Computed values

| crystal | symmetry | functional | CIELAB lightness | CIELAB a* | color parameter b* | chroma (C*ab) |
|---|---|---|---|---|---|---|
| orthorhombic Al5 La6 Zn1 | Cmmm, orthorhombic | r2SCAN meta-GGA | 81 | 1 | -9 | 9 |